Simulation summary

- orthorhombic CoGe$_2$La(001) in Cmcm, orthorhombic, t$_{film}$ = 12.6 Å: SOGGA density of states within about 0.2 eV of the Fermi level 0.823 states/eV per atom
- trigonal Al$_2$C$_2$Hf$_3$Ta in P3m1, trigonal, Y replacing Hf (Y$_{Hf}$) (site 2 of 3), 1/12 substitution: MS-PBEl (remark: doubtful: it includes the strain energy of another functional's geometry) substitution energy 1.42 eV